rev-vdW-DF2 gives subsurface F interstitial in W(110) (the most weakly bound atom of an adsorbed layer of 10.5 F atoms/nm² (6 per cell), with the others left on the surface, most stable site 2.15 to 4.3 Å deep) a F local vibrational mode (LVM) frequency, lowest of three, host frozen of 374 cm⁻¹, a middle of three vibrational eigenfrequencies with only the F atom free to move of 527 cm⁻¹ and a ν_max(F) (highest of 3 modes, fixed host) of 556 cm⁻¹.
rev-vdW-DF2 gives the transition state for diffusion of F into the Si/Ti-terminated C54-TiSi2(131) surface (axes a < b < c, the most weakly bound atom of an adsorbed layer of 5.4 F atoms/nm² (4 per cell), with the others left on the surface, between its most stable site on the surface and that up to 2.15 Å deep) (remark: the saddle leads to a state with a displaced host atom) a vibrational wavenumber of F in the frozen host (lower of two modes normal to the path) of 255 cm⁻¹ and a higher frequency of the two F modes orthogonal to the reaction coordinate in a rigid host of 431 cm⁻¹.
rev-vdW-DF2 predicts that atomic F on the Si-terminated IrSi(011) surface (axes b < a < c, the most weakly bound atom of an adsorbed layer of 5.1 F atoms/nm² (4 per cell), with the others left on the surface, most stable site) has a F local vibrational mode (LVM) frequency, lowest of three, host frozen of 24 cm⁻¹, a middle of three vibrational eigenfrequencies with only the F atom free to move of 104 cm⁻¹ and a ν_max(F) (highest of 3 modes, fixed host) of 642 cm⁻¹.